Simulation summary

Task: estimate the harmonic transition-state theory on r2SCAN+rVV10//rev-vdW-DF2 result for oxygen-assisted abstraction HCOOH* + O* → HCOO* + OH* on Ru(0001) precovered with 5.9 O per nm² (simulation cell of 1.02 nm² in the surface plane) (remark: the same calculation in rev-vdW-DF2 missed its lab check on clean surfaces' barriers).
Answer: log10 of the forward rate constant in site⁻¹ s⁻¹ at 200 °C and unit coverages 10.7, log10 of the forward rate constant in site⁻¹ s⁻¹ at 300 °C and unit coverages 11.1, log10 of the forward rate constant in site⁻¹ s⁻¹ at 400 °C and unit coverages 11.4 and log10(k_rev/s⁻¹) at 300 °C, per site at unit coverages 8.6

Q: What does harmonic transition-state theory on r2SCAN+rVV10//rev-vdW-DF2 give for the elementary step NH2* → NH* + H* on NH-precovered Rh(211) (9.4 NH/nm²) (simulation cell of 1.07 nm² in the surface plane) (remark: the same calculation in rev-vdW-DF2 missed its lab check on clean surfaces' barriers; the slab's lower magnetic state isn't used)?
A: The log10 of the forward rate constant in s⁻¹ at 200 °C is -5.3, the log10 of the forward rate constant in s⁻¹ at 300 °C is -2.1, the log10 of the forward rate constant in s⁻¹ at 400 °C is 0.2 and the log10(k_rev/s⁻¹) at 300 °C, per site at unit coverages is 3.9.

Task: estimate the harmonic transition-state theory on r2SCAN+rVV10//rev-vdW-DF2 result for H2(a) → 2 H(a) over Ir(211) predosed with H to 9.1 atoms/nm² (simulation cell of 1.09 nm² in the surface plane) (remark: the same calculation in rev-vdW-DF2 missed its lab check on clean surfaces' barriers; a stray imaginary mode, so a lower structure may lie near; the saddle is mainly another motion than the bond's breaking).
Answer: log10 of the forward rate constant in s⁻¹ at 200 °C 10.5, log10 of the forward rate constant in s⁻¹ at 300 °C 10.6, log10 of the forward rate constant in s⁻¹ at 400 °C 10.6, log10(k_rev/s⁻¹) at 300 °C, per site at unit coverages 4.7 and log10 of the reactive uptake coefficient at 300 °C, excluding site blocking by the layer -0.5

Task: estimate the harmonic transition-state theory on rev-vdW-DF2 result for the elementary step HI* + O* ⟶ OH* + I* on O-precovered Mo(110) at 10.7 O per nm² (simulation cell of 1.12 nm² in the surface plane) (remark: this method missed its lab check on clean surfaces' barriers; the layer has a lower arrangement that the search missed).
Answer: log10 of the forward rate constant in site⁻¹ s⁻¹ at 200 °C and unit coverages 5.7, log10 of the forward rate constant in site⁻¹ s⁻¹ at 300 °C and unit coverages 6.9, log10 of the forward rate constant in site⁻¹ s⁻¹ at 400 °C and unit coverages 7.8 and log10(k_rev/s⁻¹) at 300 °C, per site at unit coverages -2.3